Calculated properties

We ran r²SCAN on interstitial N next to interstitial O in diamond cubic Si [Fd-3m] (charge +1, Cs symmetry, local vibrational mode: the 3rd highest of 6) and found that its Δω_harm (¹⁴N → ¹⁵N at the defect N) is -1.4 cm⁻¹, its isotopic shift in harmonic frequency when the defect's ¹⁶O is replaced by ¹⁸O is -32.5 cm⁻¹ and its change in harmonic wavenumber when one silicon-28 atom 1.74 Å from the defect's nitrogen is replaced by silicon-30 is -2.4 cm⁻¹.
When Ag adatom on porous free-standing graphene lacking one six-atom ring, with 6 in-plane O atoms taking the place of the rim atoms (at the highest point of the minimum-energy path through the sheet) is calculated with r2SCAN+rVV10, the magnitude of z relative to the sheet midplane is 0.00 Å, the atoms-in-molecules (AIM) charge on Ag is 0.43 e, the shortest Ag-O distance is 2.82 Å and the sheet deformation energy is 0.02 eV.
We ran optB86b-vdW on r2SCAN geometries on an aluminum dopant on a nickel site (Al(Ni)) in Ni1 Si1 [Pnma] (chemical-potential range limited by precipitation of the pure elements or by vacancies forming spontaneously, without other compounds as competing phases) (remark: not checked against measurements) and found that its solution energy of Al under Ni-rich conditions, relative to bulk Al is 2.16 eV and its solution energy of Al under Si-rich conditions, relative to bulk Al is 1.18 eV.
When an O atom (bonded to 2 In and 2 Zn; 3.90 Å from the defect) at an O vacancy holding two H (charge +2; as one H on metal and a hydroxyl; the missing O was bonded to 2 In and 2 Zn; nearest metals Zn at 1.9 Å, In at 2.2 Å, In at 2.2 Å, Zn at 2.6 Å and Zn at 3.5 Å) in amorphous In-Ga-Zn-O (In:Ga:Zn = 2:1:1) is calculated with HSE06 on r2SCAN geometries (remark: such values missed their lab check; a learned potential made the glass), the C_Q(¹⁷O) is 1.82 MHz.
We ran rev-vdW-DF2 on AlCl3(ads) on clean Cu(111) (coverage 1.14 × 10¹⁴ cm⁻², molecular state) and found that its shortest interfacial Al-Cu bond, adsorbate Al to substrate Cu is 2.50 Å.
We ran r²SCAN on a fluorine dopant on an oxygen site complexed with interstitial hydrogen (F(O)–H(i)) in α-Al2O3 (charge 0, C1 symmetry, atom: the defect's H, with 2 Al, 1 F and 1 O as neighbours) and found that its on-site force constant along the stiffest axis (all other atoms fixed) is 11.9 eV/Å², its intermediate principal value of the onsite force-constant tensor Φii (all other atoms clamped) is 6.61 eV/Å², its on-site IFC (softest axis, other atoms fixed) is 3.47 eV/Å² and its harmonic zero-point energy difference (H minus D) is 73 meV.
When the aqueous cleavage of the Si-Cl bond of Si(SiH3)3-Cl (a cluster model of silicon after a halogen's etch) by OH⁻ (3 further explicit waters, etchant at 1 mol/L, direct path with no adduct) is calculated with PBE0-D3(BJ)/SMD//B3LYP-D4 (remark: this method missed its lab check; the change with temperature is unreliable; rough, as its top isn't a saddle), the log10(k_Eyring/s⁻¹) per bond at 80 °C with 1 mol/L etchant is 4.4.
We ran r²SCAN on In2 Li1 Ru1 [Fm-3m] (remark: not checked against measurements) and found that its Fermi surface area (both spin channels included) is 30.9 Å⁻², its average Fermi velocity is 7.48 ×10⁵ m/s and its DOS at EF is 0.481 states/(eV atom).
When a C atom (in C4O4W; bonded to O and W; one of 3 alike) of reacted W(CO)6 (split into C4O4W (on Rh) and 2 × CO (on Rh)) on bare Rh(111) (coverage 1.01 per nm²) is calculated with r2SCAN on r2SCAN+rVV10 geometries (remark: other products may be lower), the Bader effective charge of carbon in the ground state is 0.87 e, the Bader charge of C with the core hole (hole charge included) is 0.22 e, the core-hole-induced increase in the adsorbate's Bader electron count (overestimates CT) is 0.94 and the max–min spread in initial-state C 1s chemical shifts among like atoms is 0.22 eV.
When Au vacancy in AuAl [P21/m] (the 2e Au site whose nearest neighbor is Al at 2.59 Å, cell with β = 92°) is calculated with PBEsol + dilute-defect thermodynamics (remark: not checked against measurements), the E_f,eff (low T, stoichiometric composition) is 0.88 eV.
When the reaction CH3CCH* → CH3CC* + H* on Si-terminated NiSi2(111) is calculated with RPBE//rev-vdW-DF2, the activation energy from the adsorbed reactant is 1.31 eV and the transition-state energy referenced to the vapor-phase reactant is 0.35 eV.
We ran HSE06-D3(BJ)//r2SCAN+rVV10 on the reaction La* + AlCl3(g) → [1 Al in La's place]* + LaCl3(g) at a top La atom (originally bonded to 6 O) on La2O3(0001) (hexagonal, bare surface) (cell area 1.20 nm²) (remark: not checked against measurements) and found that its reaction energy ΔE of the surface conversion is 1.14 eV.
We ran HSE on interstitial ruthenium (Ru(i)) in baddeleyite-type HfO2 (minimum-energy configuration at every charge state) (remark: the spin is unsure; not checked against measurements) and found that its trace of the relaxation volume tensor for q = +2, EF at the VBM is 9.6 Å^3 and its relaxation volume at charge +2, Fermi level at the bottom of the conduction band is 9.7 Å^3.
We ran DD-PBE0 on H_i in a melt-quenched a-InGaZnO4 model, dT/dt = -270 K/ps during the quench (model 8 (168 atoms/cell), Fermi level at EC, reservoir ½H2) (remark: a learned potential made the glass; the activation energy is too high, to judge by measurements; the highest saddle's energy is only estimated) and found that its formation plus migration energy for long-range diffusion, from the lowest-energy site, charge state +1 is 0.70 eV.
When the reaction [C2H3O2]* + Mo(PhEt)2 → [C2H3O2]Mo(PhEt)* + PhEt (Mo(PhEt)2 = bis(ethylbenzene)molybdenum) at a full inhibitor layer of acetic acid (bound by AcOH → C2H3O2* + ½ H2; 7.4 per nm²) on W (110), bare (1.48 nm² surface unit cell, gas-phase pressure of 10 Pa) is calculated with transition-state theory on rev-vdW-DF2//r2SCAN+rVV10 (remark: not checked against measurements; from a constrained structure, not a true saddle; with estimated vibrations), the activation energy for reaction out of the adsorbed state from the Arrhenius equation at 250 °C is 1.76 eV, the log10 of the first-order rate constant for reaction of the adsorbed species, in s⁻¹, at 250 °C is -5.3, the log10(k_rev/s⁻¹) at 250 °C is 12.9 and the log10 of the reactive sticking coefficient at 250 °C is -18.8.
When the reaction Si-CH3 + H2 → Si-H + CH4 of one molecule with one Si-CH3 bond in amorphous Si36N22C28H54 (SiCN:H, [H] = 39 at.%) (single site chosen for a low-energy transition state: bond length 1.86 Å, Si under attack with 3 N and 1 C neighbors, departing C with 3 H and 1 Si neighbors and angles to the bond of 109°, 112° and 113°) is calculated with transition-state theory on r2SCAN+rVV10 (remark: not checked against measurements; the glass is a bond-switching model; other bonds change too; may be several orders of magnitude too high; no tunnelling or back reaction), the log10 of the first-order rate constant in s⁻¹ at 25 °C for a molecule adjacent to the bond is -36.6 and the decadic logarithm of the rate in s⁻¹, normalised per bond, with the dissolved molecules in equilibrium with 1 bar of gas at 25 °C is -37.9.
We ran RPBE on Nb at the bcc Mo Σ9 (221)[1-10] symmetric tilt GB (area per solute atom of 0.89 nm²) (remark: only its sign in r2SCAN was checked against measurements) and found that its effect of solute on work of separation, per solute atom, Rice-Wang (positive = cohesion-enhancing, negative = embrittling), ground-state solute site on either fracture surface is 0.28 eV.
We ran ωB97X-D3(BJ) on gaseous GaF2(OH)⁺ (doublet, cation of: difluoro(hydroxo)gallium) and found that its center-to-ligand Ga-F separation is 1.687 Å, its Ga–O distance is 2.026 Å, its F–Ga–F interatomic angle is 155 °, its smallest angle between Ga–F and Ga–O bonds at the same Ga atom is 102 ° and its maximum bond angle θ(F-Ga-O) is 103 °.
We ran PBE0-D3(BJ)/SMD//B3LYP-D4 on Ge–Ge oxidation in Ge(GeH3)3–GeH3 (Ge cluster model) by HO2⁻(aq) (3 extra explicit H2O, [etchant] = 1 M, multistep oxidation pathway) (remark: this method missed its lab check; the change with temperature is unreliable; ωB97M-V's barriers for Ge and SiGe are far above those from measured etch rates) and found that its log10(k_Eyring/s⁻¹) per bond at 80 °C with 1 mol/L etchant is -4.3.
We ran optB88-vdW//rev-vdW-DF2 on V8C7 [P4332] (remark: not checked against measurements) and found that its ΔEf is -0.60 eV per atom.
We ran TASK on a complex of a Ga vacancy and 3 added H near the a-HfO2/a-InGa3Zn2O8 interface (in the amorphous InGa3Zn2O8, 3.0 Å away from interface 1) (remark: one site in one model; shallow levels aren't counted; includes a wider rearrangement of the stack) and found that its lowest-formation-energy charge state with the Fermi level at the valence band edge of amorphous InGa3Zn2O8 is 3 e and its equilibrium charge state at EF = EC in a-InGa3Zn2O8 is 0.00 e.
We ran rev-vdW-DF2 with HSE06 band edges on a chlorine dopant on a phosphorus site (Cl(P)) in zincblende AlP (μi = μi(pure element) for every species) (remark: not checked against measurements) and found that its defect formation energy at mid-gap is 0.52 eV and its thermodynamically stable charge state at EF = E_VBM + Eg/2 is 2 e.
We ran transition-state theory on ωB97M-V//r2SCAN+rVV10 on the reaction N-H* + HfCl4 → N-HfCl3* + HCl at a full inhibitor layer of methanesulfonic acid (bound by MeSO3H + NH2* → CH3SO3* + NH3; 3.4 per nm²), less one molecule per cell, on amorphous Si3N4 with 4.3 NH2 and 4.3 NH per 100 Å² of surface (1.16 nm² surface unit cell, gas-phase pressure of 10 Pa) (remark: not checked against measurements; an unconfirmed saddle; its edge-sharing tetrahedra may be unusually reactive; one patch of a glass that a learned potential made; the slab has a lower form; with estimated vibrations) and found that its activation energy for reaction out of the adsorbed state from the Arrhenius equation at 250 °C is 1.19 eV, its log10 of the first-order rate constant for reaction of the adsorbed species, in s⁻¹, at 250 °C is 1.6, its log10(k_rev/s⁻¹) at 250 °C is 6.9 and its log10 of the reactive sticking coefficient at 250 °C is -3.4.
When the reaction Al(CH3CH(CH2)CH3)3* + TiCpCl3* → Al(CH3CH(CH2)CH3)3Cl* + TiCpCl2* on Al-terminated γ-TiAl(110) is calculated with optB88-vdW//rev-vdW-DF2 (remark: this method puts whole depositions too far uphill), the ΔE of reaction with adsorbates at infinite separation is -1.11 eV.